Calculated properties

Compound  Case  Method  Result
second intermediate in the aqueous oxidation of the Ge-Si bond of GeH(SiH3)(OH)-SiH3 (a cluster model of SiGe) by H2O2 with F⁻  3 further explicit waters, etchant at 1 mol/L, its parts already together, multistep oxidation; at this point: with the bond whole  B3LYP-D4/C-PCM  Ge-Si distance (bond to the leaving group) 2.401 Å
third transition state in the aqueous oxidation of the Ge-Si bond of Ge(OH)3-SiH3 (a cluster model of SiGe) by H2O2 with HF  3 further explicit waters, etchant at 1 mol/L, its parts already together, multistep oxidation; at this point: 2 H transfers  B3LYP-D4/C-PCM  Ge-Si distance (bond to the leaving group) 6.412 Å; magnitude of the imaginary frequency 553 cm-1
third TS in the aqueous hydrolytic cleavage of the Ge-Si bond of Ge(SiH$_{3}$)$_{2}$(OH)-SiH$_{3}$ (a cluster model of SiGe) with NH$_{3}$ as helper  3 further explicit waters, etchant at 1 mol/L, associative path; at this point: H transfer  B3LYP-D4/C-PCM  Ge-Si distance (bond to the leaving group) 4.141 Å; magnitude of the imaginary frequency 1127 cm-1